Calculated properties

Within DFT-PBEsol, Al$_3$Mn$_4$ (I4/mmm) is found to have a density ρ of 6.089 g cm⁻³, a ⟨d$_{NN}$⟩ of 2.419 Å, a cell parameter a of 2.814 Å, a lattice parameter c of 20.71 Å and an average of the 14 shortest interatomic distances from the Mn site of 2.616 Å. Rb2Na2Au2SbP (Pm) was studied in hybrid DFT (HSE06), where its threshold energy for strong absorption (10 per micrometer) equals 1.837 eV, its reflectivity R(λ = 589 nm) equals 34.28 %, its refractive index at 589 nm equals 3.641, its extinction coefficient κ (λ = 589 nm) equals 0.788, its refractive index at 193 nm equals 1.095 and its extinction coefficient κ (λ = 193 nm) equals 1.546. Ta4PtCu3Al4 (Amm2) (at 10 GPa) was studied in DFT (r2SCAN), where its average volume per atom equals 14 Å^3/atom. Within MS-B86bl, ZrPtSe$_3$Te (Pm) (remark: doubtful: it includes the strain energy of another functional's geometry) is found to have an enthalpy of formation of -0.7 eV/atom. Within DFT (r2SCAN), GaY$_3$O$_6$ (Cmc2$_1$) is found to have a median photon energy of the optical transitions of 9.692 eV. Co$_2$Ru$_2$WNb (Imm2) was studied in DFT (r2SCAN), where its enthalpy of formation equals 0.1 eV/atom. InNb$_2$ (I4/mmm) was studied in DFT (r2SCAN), where its average volume per atom equals 19 Å^3/atom. TiY$_3$O$_6$ (R3) was studied in hybrid DFT (HSE06), where its largest local spin magnetic moment μ$_{spin}$ equals 0.761 μB. Ti3Sn2S3Se7 (P3m1) was studied in r2SCAN+rVV10, where its calculated minimum direct band gap equals 0.437 eV. Within PBEsol+DMFT, HgAg$_2$Pd$_4$ (Immm) is found to have a largest long-lived d-shell local moment in the paramagnetic state of 0.020 μB, a largest instantaneous d-shell magnetic moment of 0.561 μB and a ratio of the quasiparticle effective mass to the band mass of 1.017. Within MACE-MPA-0 (machine-learned potential), GaCoSc$_2$ (P4/mmm) (remark: without LO-TO splitting) is found to have a maximum zone-center phonon frequency (no LO-TO splitting) of 218 cm⁻¹. Within MACE-MPA-0+D3(BJ) (machine-learned potential), Ba$_2$Ca$_2$Hg$_2$AsPBi$_2$ (Cm) is found to have a polycrystalline shear modulus in the Voigt-Reuss-Hill approximation of 20.78 GPa, a Young's modulus (Voigt–Reuss–Hill average) of 53.42 GPa, a polycrystalline Poisson's ratio ν (Hill average) of 0.285, a longitudinal sound speed in the polycrystalline material of 3.133 km/s, a transverse acoustic velocity v$_T$ in polycrystalline form of 1.717 km/s and a Debye temperature from elastic constants of 183.1 K. Co$_3$FeB$_4$ (Pmm2) was studied in MACE-MPA-0 (machine-learned potential), where its enthalpy of formation equals -0.3 eV/atom. FeTaTe$_2$ (P3m1) (↑↑↓ spin order) was studied in DFT (LDA), where its largest local spin magnetic moment μ$_{spin}$ equals 0.671 μB. Within DFT-PBEsol, In$_3$Au$_2$Ni (P3m1) is found to have a density ρ of 10.93 g cm⁻³, a ⟨d$_{NN}$⟩ of 2.678 Å, a cell parameter a of 3.492 Å, a lattice parameter c of 11.47 Å and an average of the 12 shortest interatomic distances from the Au site of 3.102 Å. Within PBEsol+DMFT, FeCr$_2$N (P6$_3$/mmc) is found to have a largest long-lived d-shell local moment in the paramagnetic state of 0.628 μB, a largest instantaneous d-shell magnetic moment of 2.046 μB and a ratio of the quasiparticle effective mass to the band mass of 1.687.